Calculated properties

r2SCAN on HSE06 geometries predicts that C on O's site next to a vacancy of O in HfO2 (Pca21) (charge +3, spin 1/2, on the O site with 3 Hf at a mean 2.10 Å and the O site with 4 Hf at a mean 2.18 Å, about C1 symmetry, nucleus: Hf with 6 O at 2.03 to 2.22 Å and 1 C at 2.32 Å, 2.32 Å from the atom with the most spin) (remark: the electron may be partly the host's own) has an atomic spin population (Voronoi partitioning) of 0.016 electrons.
optB86b-vdW gives an AbA CaC AbA BcB CaC AbA-stacked 6-layer WS₂ (stacking sequence read from the bottom up, capital letters denote anions) (remark: not checked against measurements) an E_VBM − E_vac (top side) of -5.418 eV and an E_CBM − E_vac (top side) of -4.390 eV.
HSE06 predicts that polar orthorhombic (Pca21) ZrO2 with Ca on 6.25% of the cation sites and Mo on 6.25% of the cation sites (stress-free, one quasi-random Zr28Ca2Mo2O64 cell) (remark: not checked against measurements) has a calculated energy band gap (counting any defect levels) of 3.53 eV.
HSE06 predicts that As on Ga's site near the interface of HfO2 on GaAs(110) (4.9 Å into the GaAs from interface 2, the lower (110) face of GaAs against HfO2, at a site bonded to 4 As) (remark: one site in one model; one charge is only metastable; this method missed its lab check) has an ε(0/-1) − E_VBM, GaAs of 1.57 eV, a trap depth below the GaAs conduction band edge, 0/-1 transition of -0.32 eV, a (0/-1) charge transition level above the VBM of amorphous HfO₂ of 4.74 eV and a (0/-1) charge transition level below the CBM of amorphous HfO₂ of 0.82 eV.
r2SCAN ΔSCF on HSE06 geometries gives an O atom (bonded to 2 Si at 1.64 to 1.70 Å with an angle of 152°; 2.5 Å from the defect's centre; 2.7 Å into the amorphous Si4O5N2 from the interface) at an O vacancy with added F (charge +1; 0.3 Å into the amorphous Si4O5N2 from the interface) in a stack of Si₄O₅N₂-covered Si(001) (remark: atoms' shifts narrowly missed their lab check; one small model of the interface) an O 1s binding energy shift relative to the average inside the defect-free amorphous Si₄O₅N₂ of 1.08 eV.
HSE06 gives Zn on Al's site next to Zn on Al's site in α-Al2O3 (R-3c) (charge +1, spin 3/2, about C1 symmetry, nucleus: O with 2 Al at 1.87 to 1.95 Å and 2 Zn at 1.99 to 2.05 Å, with the most spin) (remark: the ground state is unsure) a p-projected spin magnetization within the atom's PAW sphere of 0.384 electrons.
RPBE on r2SCAN+rVV10 geometries predicts that one Nb atom on free-standing monolayer 1H-MoTe2 with two Te vacancies, one in each face and as close as they can be (remark: the same calculation in r2SCAN+rVV10 missed its lab check) has an E_ads at the most favorable site, referenced to the isolated atom, positive for binding of 5.26 eV, an energy at the top of the pass-through barrier, relative to the atom far from the sheet of -4.36 eV, an energy of the most strongly bound site measured from the adatom state on the pristine sheet of -3.56 eV and a transition-state energy for passing through the sheet, relative to an adatom on the pristine sheet of -2.66 eV.
RPBE ΔSCF on r2SCAN+rVV10 geometries predicts that an O atom (bonded to Ru) of intact adsorbed RuO4 on adsorbate-free Al (111) facet (adsorbate coverage of 0.91 per nm²) (remark: not checked against measurements; at best metastable, as a reacted form is lower; a charge-transfer final state, so the main line may lie higher) has a ΔBE(O 1s) vs. O bonded to Ru in RuO₄(g) (adsorbate-free surface work function Φ added) of -5.40 eV.
r2SCAN+rVV10//rev-vdW-DF2 predicts that RhCl(CO)₂ on B-precovered Rh(211) (10.3 B/nm²) (1.07 nm² surface supercell) (remark: the same calculation in rev-vdW-DF2 missed its lab check on clean surfaces; it may split as it lands; an adsorbed state may be short-lived; the slab's lower magnetic state isn't used) has an E_ads − E_ads(clean surface), positive if weaker of 0.44 eV.
DD-PBE0 on HSE06 geometries predicts that a complex of a substitutional Sc impurity at the Zr site and a H interstitial defect in baddeleyite (zirconia) (charge -1, spin 1/2, about C1 symmetry, nucleus: Zr with 7 O at 2.04 to 2.29 Å, 3.39 Å from the atom with the most spin) (remark: this charge is never the stable one) has an atomic spin population (Voronoi partitioning) of 0.052 electrons.
rev-vdW-DF2 predicts that the band of the antisymmetric Si-O stretch of O bonded to two Si (one mode per cell) at the reacting site before the step O-SiMe3* + ZnEt2 → O-ZnEt* + SiMe3Et (earlier: SiMe3(NMe2) binds at O-H and loses NMe2 as HNMe2) on alpha-cristobalite SiO₂ (101) surface carrying 4.9 × 10¹⁴ single silanols/cm² (1.6 nm² supercell) has a ⟨d⟩ of the stretching bonds of 1.640 Å.
binary-encounter-Bethe (BEB) theory on G0W0 levels//ωB97X-D3(BJ) predicts that gaseous SnF2(OH)2 (name: difluorodihydroxotin) (remark: not checked against measurements) has a position of the maximum in the electron ionisation cross-section of 99 eV.
transition-state theory with Eckart tunneling on ωB97M-V//ωB97X-D3(BJ) gives the gas-phase reaction of Ru(CH₂CHCH₂)₂ with CH₄ giving the oxidative-addition product RuH(CH₂CHCH₂)₂(CH₃) (remark: this method missed its lab check on rates; may be far slower at low pressure) a log₁₀ of the second-order rate constant (cm³ molecule⁻¹ s⁻¹) in the infinite-pressure limit at 100 °C of -17.8, a log₁₀ of the second-order rate constant (cm³ molecule⁻¹ s⁻¹) in the infinite-pressure limit at 200 °C of -16.8, a log₁₀ of the second-order rate constant (cm³ molecule⁻¹ s⁻¹) in the infinite-pressure limit at 300 °C of -16.1 and a log₁₀ of the second-order rate constant (cm³ molecule⁻¹ s⁻¹) in the infinite-pressure limit at 400 °C of -15.6.
RPBE//rev-vdW-DF2 gives the reaction Si3H8* → SiH3SiH2* + SiH3* on Si-terminated Mo3Si(110) precovered with 3.0 CO per nm² (1.35 nm² cell) (remark: an adsorbate has partly split) an ETS − E(separately adsorbed products) of 1.42 eV.
PBE0-D3(BJ)//ωB97X-D3(BJ) gives the gas-phase dissociative ionization e⁻ + Pt(C2Me2)(CO)2 → Pt(CO)2⁺ + MeC≡CMe + 2 e⁻ (C2Me2: 2-butyne) (remark: not checked against measurements) a 0 K thermochemical limit for the reaction of 10.40 eV.
DD-PBE0 predicts that F on O's site in amorphous In-Ga-Zn oxide (In:Ga:Zn = 1:3:2) (at an O site originally bonded to Ga at 1.84 Å, Zn at 1.98 Å, Ga at 2.01 Å, Zn at 2.16 Å) (remark: a learned potential made the glass; not checked against measurements; one site in one model) has a Fermi level, counted upwards from the conduction band minimum, at which the ion takes two electrons and parts into a neutral O vacancy and a distant ion (charge +1) of -0.38 eV.